DFT results

Crystal  Space group  Case  Functional  Remark  Result
V on Mo's site in amorphous Mo2C  -  mean over sites  r2SCAN  a learned potential made the glass  net atomic charge of V from Bader analysis 0.98 e; volume of the Bader basin of V 10.0 Å^3; μ(V) 0 μ_B; shortest V–X distance (X = any atom) 2.11 Å
Ni2Si (nickel silicide)  Pnma, No. 62  vanadium-on-Ni substitution, the lowest of the inequivalent sites  r2SCAN  -  q_Bader(V) 1.05 e; V magnetic moment 1.42 μ_B; relaxation volume 5.1 Å^3; d_min(V-Si) 2.45 Å; d_min(V-Ni) 2.55 Å
TiB2 (titanium boride)  P6/mmm, No. 191  vanadium diffusing interstitially  r2SCAN  -  QTAIM (Bader) net atomic charge of V at the saddle point 0.54 e; m_V at the TS 0 μ_B; transition-state relaxation volume 19.9 Å^3; minimum V-B distance at the transition state 1.88 Å; minimum V-Ti distance at the transition state 1.96 Å